{"compound": "Sn2FeNaO6", "space_group": "C2/c, No. 15", "system": "-1.6% biaxial strain in the (001) plane", "method": "r2SCAN", "remark": "not the ground state", "total magnetic moment per atom [μB/atom]": 0.50}
{"compound": "NaCl-type lanthanum mononitride", "system": "+3% shear strain between [110] and [001]", "method": "LAK", "calculated Eg (direct) [eV]": 0.518}
{"compound": "copper monoxide", "space_group": "P42/mmc, No. 131", "system": "+0.75% biaxial strain in the (001) plane", "method": "PET-OMAD-S (machine-learned potential)", "lowest Γ-point phonon frequency excluding acoustic modes (imaginary reported as negative) [cm^-1]": 162.9}
{"compound": "Lu3GaO6", "space_group": "R3, No. 146", "method": "MACE-MPA-0 (machine-learned potential)", "volume per atom [A^3/atom]": 12.7}